Calculated properties

## InGaZnO4 (amorphous, quench rate = 270 K/ps), Ga atom (bonded to 4 O at 1.78 to 1.90 Å), pristine structure from quench run 8
LAK on r²SCAN geometries results
remark: such values missed their lab check; a learned potential made the glass
gallium-71 quadrupolar coupling C_Q: 24.8 MHz